Simulation summary

Formula & System & Functional & Remark & Result \\
\hline
a parallel bilayer of MgBr2 on SnSe2 in AbC CaB stacking & sites lettered from the bottom, anions in capitals, strained to a common lattice & HSE06-D3(BJ) on r2SCAN+rVV10 geometries & not checked against measurements & electrostatic potential of the top vacuum region relative to the bottom one 42.4 mV \\
parallel bilayer of H-WTe2 on PtS2 in AbC BcB stacking & atomic planes listed from the bottom, A/B/C for anions, layers strained to share one in-plane unit cell & rev-vdW-DF2 & not checked against measurements & electrostatic potential of the top vacuum region relative to the bottom one 382.0 mV; rigid-layer shear mode frequency 16.5 cm^-1; interlayer breathing frequency ω$_{LB}$ in the rigid-layer model 28.0 cm^-1 \\
bilayer van der Waals heterostructure of MgCl$_2$ on PtS$_2$ with parallel AbC AbC stacking & atomic planes listed from the bottom, A/B/C for anions, layers strained to share one in-plane unit cell & HSE06-D3(BJ) on r2SCAN+rVV10 geometries & not checked against measurements & electrostatic potential of the top vacuum region relative to the bottom one 157.0 mV \\
bilayer of BiTeCl (Te-Bi-Cl from the bottom) in AbC CaB stacking & stacking order: bottom → top, anions: uppercase & optB86b-vdW & not checked against measurements & electrostatic potential of the top vacuum region relative to the bottom one -2017.8 mV \\
bilayer of GaSe-type Ga2SSe (Se-Ga-Ga-S from the bottom) on PtSe2 midway between AbC AbbA and AbC BccB stacking & atomic planes listed from the bottom, A/B/C for anions, layers strained to share one in-plane unit cell & rev-vdW-DF2 & not checked against measurements & electrostatic potential of the top vacuum region relative to the bottom one -103.6 mV \\
an antiparallel bilayer of GaSe-type AlSe on HfSe2 in AbC BaaB stacking & sites lettered from the bottom, anions in capitals, strained to a common lattice & optB86b-vdW & not checked against measurements & electrostatic potential of the top vacuum region relative to the bottom one 0.5 mV; rigid-layer shear mode frequency 11.7 cm^-1; interlayer breathing frequency ω$_{LB}$ in the rigid-layer model 28.2 cm^-1 \\
GaSe-supported HfSSe layer (Se-Hf-S bottom to top) in AbbA CaB registry & atomic planes listed from the bottom, A/B/C for anions, layers strained to share one in-plane unit cell & HSE06-D3(BJ) on r2SCAN+rVV10 geometries & not checked against measurements & electrostatic potential of the top vacuum region relative to the bottom one 98.2 mV \\
a bilayer of PtSSe (Se-Pt-S from the bottom) on ZrS2 in AbC BaC stacking & sites lettered from the bottom, anions in capitals, strained to a common lattice & rev-vdW-DF2 & not checked against measurements & electrostatic potential of the top vacuum region relative to the bottom one -782.2 mV; rigid-layer shear mode frequency 12.8 cm^-1; interlayer breathing frequency ω$_{LB}$ in the rigid-layer model 31.5 cm^-1 \\
a bilayer of SnSSe (Se-Sn-S from the bottom) on GaSe midway between AbbA BaC and AbbA CbA stacking & sites lettered from the bottom, anions in capitals, strained to a common lattice & HSE06-D3(BJ) on r2SCAN+rVV10 geometries & not checked against measurements & electrostatic potential of the top vacuum region relative to the bottom one -344.3 mV \\
a bilayer of SnSSe (Se-Sn-S from the bottom) on ZrSe2 in AbC CaB stacking & sites lettered from the bottom, anions in capitals, strained to a common lattice & rev-vdW-DF2 & not checked against measurements & electrostatic potential of the top vacuum region relative to the bottom one -199.4 mV \\
bilayer of GaSe-type GaInS2 (S-In-Ga-S from the bottom) on PtSe2 in AbC CbbC stacking & atomic planes listed from the bottom, A/B/C for anions, layers strained to share one in-plane unit cell & HSE06-D3(BJ) on r2SCAN+rVV10 geometries & not checked against measurements & electrostatic potential of the top vacuum region relative to the bottom one 443.1 mV \\
PtSSe/HfS$_2$ heterobilayer (top/bottom) in AbC/AcB stacking, upper layer S-Pt-Se bottom to top & atomic planes listed from the bottom, A/B/C for anions, layers strained to share one in-plane unit cell & rev-vdW-DF2 & not checked against measurements & electrostatic potential of the top vacuum region relative to the bottom one 628.0 mV; rigid-layer shear mode frequency 15.3 cm^-1; interlayer breathing frequency ω$_{LB}$ in the rigid-layer model 30.8 cm^-1 \\